DFT results

r²SCAN run on orthorhombic LiAgF3 [No. 62], bands: r2scan finished: frontier d-electron bandwidth W = 1.95 eV, magnitude of the largest tight-binding hopping matrix element of the frontier d bands = 0.227 eV, dimension of the network formed by the dominant hoppings tij = 3, energy spread of the frontier d-orbital levels = 0.66 eV
r²SCAN run on tetragonal Na5Co2S4Br [No. 107], bands: r2scan finished: frontier d-electron bandwidth W = 2.36 eV, magnitude of the largest tight-binding hopping matrix element of the frontier d bands = 0.623 eV, energy spread of the frontier d-orbital levels = 0.97 eV
PBEsol run on α-Sr2VO4 finished: frontier d-electron bandwidth W = 2.28 eV, magnitude of the largest tight-binding hopping matrix element of the frontier d bands = 0.262 eV, energy spread of the frontier d-orbital levels = 0.13 eV
PBEsol run on O3-NaCrO2 [R-3m] finished: frontier d-electron bandwidth W = 1.40 eV, magnitude of the largest tight-binding hopping matrix element of the frontier d bands = 0.204 eV, energy spread of the frontier d-orbital levels = 0.04 eV
PBEsol run on trigonal FeZrCl6 [No. 163] finished: frontier d-electron bandwidth W = 0.89 eV, magnitude of the largest tight-binding hopping matrix element of the frontier d bands = 0.034 eV, energy spread of the frontier d-orbital levels = 0.75 eV
r²SCAN run on LiVSi2O6 clinopyroxene [No. 15], bands: r2scan finished: frontier d-electron bandwidth W = 0.77 eV, magnitude of the largest tight-binding hopping matrix element of the frontier d bands = 0.231 eV, energy spread of the frontier d-orbital levels = 0.22 eV
r²SCAN run on cubic K2TcCl6 [No. 225], bands: r2scan finished: frontier d-electron bandwidth W = 0.57 eV, magnitude of the largest tight-binding hopping matrix element of the frontier d bands = 0.069 eV, energy spread of the frontier d-orbital levels = 0.00 eV
PBEsol run on tetragonal YCrO4 [No. 141] finished: frontier d-electron bandwidth W = 1.09 eV, magnitude of the largest tight-binding hopping matrix element of the frontier d bands = 0.088 eV, energy spread of the frontier d-orbital levels = 0.04 eV
r²SCAN run on rhombohedral YFe(BO3)2 [No. 155], bands: r2scan finished: frontier d-electron bandwidth W = 2.94 eV, magnitude of the largest tight-binding hopping matrix element of the frontier d bands = 0.255 eV, energy spread of the frontier d-orbital levels = 2.32 eV
r²SCAN run on orthorhombic Ti2SeBr4 [No. 44], bands: r2scan finished: frontier d-electron bandwidth W = 3.83 eV, magnitude of the largest tight-binding hopping matrix element of the frontier d bands = 0.490 eV, dimension of the network formed by the dominant hoppings tij = 2, energy spread of the frontier d-orbital levels = 1.45 eV
r²SCAN run on CsCuCl3 [C2/c], bands: r2scan finished: frontier d-electron bandwidth W = 0.43 eV, magnitude of the largest tight-binding hopping matrix element of the frontier d bands = 0.049 eV, energy spread of the frontier d-orbital levels = 0.00 eV
r²SCAN run on monoclinic MgTiSCl3 [No. 7], bands: r2scan finished: frontier d-electron bandwidth W = 1.21 eV, magnitude of the largest tight-binding hopping matrix element of the frontier d bands = 0.259 eV, dimension of the network formed by the dominant hoppings tij = 2, energy spread of the frontier d-orbital levels = 0.19 eV
r²SCAN run on RbMnCl3 [Pm-3m], bands: r2scan finished: frontier d-electron bandwidth W = 3.23 eV, magnitude of the largest tight-binding hopping matrix element of the frontier d bands = 0.307 eV, energy spread of the frontier d-orbital levels = 1.64 eV
PBEsol run on Li2CoCl4 [Fd-3m] finished: frontier d-electron bandwidth W = 0.70 eV, magnitude of the largest tight-binding hopping matrix element of the frontier d bands = 0.067 eV, energy spread of the frontier d-orbital levels = 0.31 eV
r²SCAN run on orthorhombic Cs2CrI4 [No. 64], bands: r2scan finished: frontier d-electron bandwidth W = 2.83 eV, magnitude of the largest tight-binding hopping matrix element of the frontier d bands = 0.306 eV, energy spread of the frontier d-orbital levels = 1.44 eV
r²SCAN run on monoclinic Dy2CoTiO6 [No. 14], bands: r2scan finished: frontier d-electron bandwidth W = 2.51 eV, magnitude of the largest tight-binding hopping matrix element of the frontier d bands = 0.092 eV, energy spread of the frontier d-orbital levels = 1.91 eV
r²SCAN run on TbCrO4 [Cmc21], bands: r2scan finished: frontier d-electron bandwidth W = 1.52 eV, magnitude of the largest tight-binding hopping matrix element of the frontier d bands = 0.203 eV, dimension of the network formed by the dominant hoppings tij = 2, energy spread of the frontier d-orbital levels = 0.64 eV
PBEsol run on trigonal KMnSbCl6 [No. 149] finished: frontier d-electron bandwidth W = 0.84 eV, magnitude of the largest tight-binding hopping matrix element of the frontier d bands = 0.041 eV, energy spread of the frontier d-orbital levels = 0.69 eV
r²SCAN run on cubic V2SiO4 [No. 227], bands: r2scan finished: frontier d-electron bandwidth W = 3.98 eV, magnitude of the largest tight-binding hopping matrix element of the frontier d bands = 0.583 eV, energy spread of the frontier d-orbital levels = 0.21 eV
r²SCAN run on cubic Cs2CoF6 [No. 225], bands: r2scan finished: frontier d-electron bandwidth W = 3.07 eV, magnitude of the largest tight-binding hopping matrix element of the frontier d bands = 0.019 eV, energy spread of the frontier d-orbital levels = 2.90 eV
PBEsol run on cubic Na2MnO4 [No. 227] finished: frontier d-electron bandwidth W = 0.78 eV, magnitude of the largest tight-binding hopping matrix element of the frontier d bands = 0.104 eV, energy spread of the frontier d-orbital levels = 0.00 eV
r²SCAN run on triclinic NaAgZr2F11 [No. 2], bands: r2scan finished: frontier d-electron bandwidth W = 0.14 eV, magnitude of the largest tight-binding hopping matrix element of the frontier d bands = 0.024 eV, energy spread of the frontier d-orbital levels = 0.00 eV
r²SCAN run on Ca2YRuO6 [Cmc21], bands: r2scan finished: frontier d-electron bandwidth W = 1.05 eV, magnitude of the largest tight-binding hopping matrix element of the frontier d bands = 0.150 eV, energy spread of the frontier d-orbital levels = 0.55 eV
r²SCAN run on tetragonal CsHgCoF6 [No. 119], bands: r2scan finished: frontier d-electron bandwidth W = 3.13 eV, magnitude of the largest tight-binding hopping matrix element of the frontier d bands = 0.158 eV, energy spread of the frontier d-orbital levels = 2.64 eV
r²SCAN run on magnesiochromite (MgCr2O4), bands: r2scan finished: frontier d-electron bandwidth W = 1.88 eV, magnitude of the largest tight-binding hopping matrix element of the frontier d bands = 0.245 eV, energy spread of the frontier d-orbital levels = 0.13 eV
r²SCAN run on monoclinic MnSi2O5 [No. 15], bands: r2scan finished: frontier d-electron bandwidth W = 2.24 eV, magnitude of the largest tight-binding hopping matrix element of the frontier d bands = 0.143 eV, energy spread of the frontier d-orbital levels = 1.83 eV